Calculated properties

Compound, Space group, measured, Functional, Remark, Magnetic moment [μB per atom]
tetragonal SrSnO3, "I4/mcm, tetragonal", -, r²SCANh, -, 0.00
KBO2, R-3c, -, r2SCAN meta-GGA, -, 0.00
B2 YAu, "Pm-3m, cubic", -, r²SCAN+rVV10, -, 0.00
Sr2Ge3O8, "P-1, triclinic", -, r²SCAN+rVV10, -, 0.00
AgAlSeS, "I2_12_12_1, orthorhombic", -, r2SCAN meta-GGA, -, 0.00
Ti4CO5, "C2, monoclinic", -, r2SCAN meta-GGA, -, 0.00
BaPtTeO6, P312, -, r2SCAN meta-GGA, -, 0.00
Bi3In3Se8, "R-3m, rhombohedral", -, r²SCAN+rVV10, -, 0.00
Y4ZnTe3, "Cmcm, orthorhombic", -, r²SCAN+rVV10, -, 0.07
ordered AgIn0.5Al0.5O2, "P-3m1, trigonal", -, r2SCAN meta-GGA, -, 0.00
In2SbTe, "P4/mmm, tetragonal", -, r2SCAN meta-GGA, -, 0.00
laurite (RuS2), -, -, r2SCAN meta-GGA, -, 0.00
LiCa4In3, "R-3m, rhombohedral", -, r2SCAN meta-GGA, -, 0.00
LaNi5H7, "Cmc2_1, orthorhombic", -, r2SCAN meta-GGA, the magnetic order is undecided, 0.06
ErFe4B, "P6/mmm, hexagonal", "saturation moment per atom 0.347 μB (CeCo4B type, 4.2 K)", r2SCAN meta-GGA, 4f moments left out, 1.40
PTeSe3, "R3m, rhombohedral", -, r²SCAN+rVV10, -, 0.00